Calculated properties

FeNiS2, sheet by DFT (r2SCAN) (remark: doubtful: it includes the strain energy of another functional's geometry) -> mixing enthalpy ΔH_mix with respect to FeS and NiS in the same 2D structure -72.47 meV/atom
FeNi3S4, sheet by DFT (r2SCAN) (remark: doubtful: it includes the strain energy of another functional's geometry) -> mixing enthalpy ΔH_mix with respect to FeS and NiS in the same 2D structure -94.02 meV/atom